DFT results

- beta-InSe (P63/mmc): full matrix elements in PBEsol, on HSE06's bands full-matrix-element hole mobility 120 cm²/(V s)
- chalcopyrite magnesium germanium phosphide, carriers: holes: full matrix elements in PBEsol, on HSE06's bands full-matrix-element hole mobility 310 cm²/(V s)
- chalcopyrite magnesium silicon phosphide (I-42d, no. 122): full matrix elements in PBEsol, on HSE06's bands full-matrix-element hole mobility 260 cm²/(V s)
- NaLiAs2S4 (P1): full matrix elements in PBEsol, on HSE06's bands full-matrix-element hole mobility 18 cm²/(V s)
- Sn3SrS4 (R3m, no. 160), carriers: holes: full matrix elements in PBEsol, on HSE06's bands full-matrix-element hole mobility 160 cm²/(V s)
- chalcopyrite copper aluminum disulfide: full matrix elements in PBEsol, on HSE06's bands full-matrix-element hole mobility 62 cm²/(V s)
- Sc2CaSe4 (Fd-3m, no. 227): full matrix elements in PBEsol, on HSE06's bands full-matrix-element hole mobility 8 cm²/(V s)
- ilmenite-type potassium metaantimonate: full matrix elements in PBEsol, on HSE06's bands full-matrix-element hole mobility 1 cm²/(V s)
- realgar (tetraarsenic tetrasulfide) (P21/c, no. 14): full matrix elements in PBEsol, on HSE06's bands full-matrix-element hole mobility 22 cm²/(V s)
- ErCsTe2 (P63/mmc, no. 194): full matrix elements in PBEsol, on HSE06's bands full-matrix-element hole mobility 19 cm²/(V s)